Computed values

compound, space group, case, theory, remark, result
ScRh4In3, No. 47, -3% uniaxial strain along [010], CHGNet 0.3.0 (machine-learned potential), -, strain energy 2.393 meV/atom; uniaxial stress (tension positive) -1.375 GPa
SrIr3Ga2, No. 191, -, r2SCAN+rVV10, doubtful: it includes the strain energy of another functional's geometry, formation energy from the elements -0.56 eV/atom